[optB86b-vdW on r2SCAN geometries] NbN (P-6m2), Ru migration by the vacancy mechanism, on N's site, paired with a vacancy of N (remark: the same calculation in r2SCAN missed its lab check; may not be converged with the cell's size; a lower path may be missing): extrinsic diffusion activation energy (fixed vacancy concentration) = 1.41 eV
[RPBE on r2SCAN geometries] MoN (Pnma), Si migration by the vacancy mechanism, on Mo's site, paired with a vacancy of Mo, axes b < c < a (remark: the same calculation in r2SCAN missed its lab check; the perfect host can distort, which makes this less sure; a structure wasn't relaxed in its final electronic state; may not be converged with the cell's size): extrinsic diffusion activation energy (fixed vacancy concentration) = 1.87 eV